Simulation summary

With PBE0, we obtain for Na2CsScF6 (I4/m) a calculated smallest direct gap of 7.897 eV.
Calculations on cubic ZrHfPb2O6 (Fm-3m) with mBJ yield a hole mass (harmonic mean over directions) of 0.594 m_e.
Calculations on cubic VLuO3 (Pm-3m) with HSE06 yield a calculated band gap of 0.0 eV.
Calculations on cubic niobium mononitride (Fm-3m) with PBEsol yield a density of states at the Fermi level of 0.435 states/eV per atom and a mean Fermi velocity of 8.941 10⁵ m/s.
With PET-MAD-S 1.6 (machine-learned potential), we obtain for hexagonal germanium carbide (P63/mmc) (started as NiAs type) (remark: doubtful: it includes the strain energy of another functional's geometry) a formation energy of 1.4 eV/atom.
Calculations on trigonal MoTiSnSe6 (P3m1) with LDA (remark: doubtful: it includes the strain energy of another functional's geometry) yield a formation energy of -0.6 eV/atom.
Calculations on trigonal Al2Ta3Zr3C4 (P3m1) with r2SCAN+rVV10+SOC (remark: doubtful: it includes the strain energy of another functional's geometry) yield a formation energy of -0.8 eV/atom.
Calculations on trigonal MoCrN2 (P3m1) with SevenNet-0 (machine-learned potential) yield a volume of 10 Å³/atom.